First-principles data

formula  symmetry  functional  result
C₂₉H₃₃BNO₂P  P1  r2SCAN+rVV10  second-order elastic constant C24 -0.7 GPa; second-order elastic constant C25 -1.7 GPa; second-order elastic constant C26 0.7 GPa; second-order elastic constant C34 -0.7 GPa; second-order elastic constant C35 -1.4 GPa; second-order elastic constant C36 -0.8 GPa
Mn₃Te₄  C2/m  r²SCAN  second-order elastic constant C44 16.4 GPa; second-order elastic constant C55 17.4 GPa; second-order elastic constant C66 12.7 GPa; second-order elastic constant C15 -4.9 GPa; second-order elastic constant C25 1.2 GPa; second-order elastic constant C35 -1.4 GPa
CrPd5Au2  I4/mmm  r²SCAN  second-order elastic constant C11 250 GPa; second-order elastic constant C12 103 GPa; second-order elastic constant C13 153 GPa; second-order elastic constant C33 206 GPa; second-order elastic constant C44 75.8 GPa; second-order elastic constant C66 35.5 GPa
Rh₄Sc₅Zn  P4/mmm  r²SCAN  second-order elastic constant C11 225 GPa; second-order elastic constant C12 88.2 GPa; second-order elastic constant C13 86.6 GPa; second-order elastic constant C33 199 GPa; second-order elastic constant C44 59.2 GPa; second-order elastic constant C66 57.8 GPa
CoMnP₂  Pmc2₁  r²SCAN  second-order elastic constant C11 254 GPa; second-order elastic constant C12 92.9 GPa; second-order elastic constant C13 83.0 GPa; second-order elastic constant C22 329 GPa; second-order elastic constant C23 99.4 GPa; second-order elastic constant C33 356 GPa
Co₂Ge₄Tb₃  C2/m  r²SCAN  second-order elastic constant C11 154 GPa; second-order elastic constant C12 84.9 GPa; second-order elastic constant C13 42.8 GPa; second-order elastic constant C22 189 GPa; second-order elastic constant C23 39.3 GPa; second-order elastic constant C33 211 GPa
LaRh₄Sn₆  I4̄2m  r²SCAN  second-order elastic constant C11 206 GPa; second-order elastic constant C12 63.4 GPa; second-order elastic constant C13 71.8 GPa; second-order elastic constant C33 226 GPa; second-order elastic constant C44 53.2 GPa; second-order elastic constant C66 33.9 GPa
HfV2O6  Cm  r2SCAN+U  second-order elastic constant C11 316 GPa; second-order elastic constant C12 97.5 GPa; second-order elastic constant C13 132 GPa; second-order elastic constant C22 313 GPa; second-order elastic constant C23 111 GPa; second-order elastic constant C33 265 GPa
CaIr5Zn7  Imm2  r²SCAN  second-order elastic constant C44 33.3 GPa; second-order elastic constant C55 62.7 GPa; second-order elastic constant C66 53.7 GPa
Ag3F8  P21/c  r²SCAN  second-order elastic constant C44 9.8 GPa; second-order elastic constant C55 8.0 GPa; second-order elastic constant C66 18.3 GPa; second-order elastic constant C15 -2.2 GPa; second-order elastic constant C25 10.7 GPa; second-order elastic constant C35 4.3 GPa
MoCo2Ir  Amm2  r²SCAN  second-order elastic constant C11 498 GPa; second-order elastic constant C12 134 GPa; second-order elastic constant C13 150 GPa; second-order elastic constant C22 490 GPa; second-order elastic constant C23 170 GPa; second-order elastic constant C33 458 GPa
Ag2AlBO4  I-4  r²SCAN  second-order elastic constant C11 239 GPa; second-order elastic constant C12 113 GPa; second-order elastic constant C13 137 GPa; second-order elastic constant C33 184 GPa; second-order elastic constant C44 53.4 GPa; second-order elastic constant C66 42.0 GPa
C₆H₃O₃NI₂  P1̄  r2SCAN+rVV10  second-order elastic constant C24 1.2 GPa; second-order elastic constant C25 -0.5 GPa; second-order elastic constant C26 -16.7 GPa; second-order elastic constant C34 1.5 GPa; second-order elastic constant C35 -1.8 GPa; second-order elastic constant C36 -3.6 GPa
Rb2Ga2P2S9  Pmn21  r2SCAN+rVV10  second-order elastic constant C44 6.5 GPa; second-order elastic constant C55 3.4 GPa; second-order elastic constant C66 3.6 GPa
Y11Ni4Al9  Cmmm  r²SCAN  second-order elastic constant C44 43.7 GPa; second-order elastic constant C55 57.9 GPa; second-order elastic constant C66 38.4 GPa
AsBiCoO₅  P1̄  r2SCAN+U  second-order elastic constant C45 24.5 GPa; second-order elastic constant C46 0.4 GPa; second-order elastic constant C56 5.0 GPa
F₅HNa₆  C2/m  r²SCAN  second-order elastic constant C11 89.2 GPa; second-order elastic constant C12 24.7 GPa; second-order elastic constant C13 29.0 GPa; second-order elastic constant C22 89.6 GPa; second-order elastic constant C23 29.1 GPa; second-order elastic constant C33 85.2 GPa
Cu₃GeS₃Se  Cm  r²SCAN  second-order elastic constant C44 45.0 GPa; second-order elastic constant C55 45.4 GPa; second-order elastic constant C66 18.5 GPa; second-order elastic constant C15 -0.5 GPa; second-order elastic constant C25 0.0 GPa; second-order elastic constant C35 -0.8 GPa
C₂₄H₂₈B₂N₁₆O₂Sr  P1̄  r2SCAN+rVV10  second-order elastic constant C24 0.7 GPa; second-order elastic constant C25 2.2 GPa; second-order elastic constant C26 -1.4 GPa; second-order elastic constant C34 -4.2 GPa; second-order elastic constant C35 4.1 GPa; second-order elastic constant C36 -1.5 GPa
GePd₅Y  P4/mmm  r²SCAN  second-order elastic constant C11 207 GPa; second-order elastic constant C12 131 GPa; second-order elastic constant C13 106 GPa; second-order elastic constant C33 223 GPa; second-order elastic constant C44 57.4 GPa; second-order elastic constant C66 80.7 GPa
Ca₂GeSe₄  Pnma  r2SCAN+rVV10  second-order elastic constant C44 18.2 GPa; second-order elastic constant C55 17.8 GPa; second-order elastic constant C66 13.3 GPa
cadmium thiogallate (CdGa₂S₄)  -  r²SCAN  second-order elastic constant C16 2.1 GPa
Sc2CuIn8  P4/mmm  r²SCAN  second-order elastic constant C11 101 GPa; second-order elastic constant C12 41.7 GPa; second-order elastic constant C13 54.2 GPa; second-order elastic constant C33 93.7 GPa; second-order elastic constant C44 15.1 GPa; second-order elastic constant C66 24.3 GPa
Bi2ZnB2O7  Pba2  r²SCAN  second-order elastic constant C44 58.8 GPa; second-order elastic constant C55 57.7 GPa; second-order elastic constant C66 48.7 GPa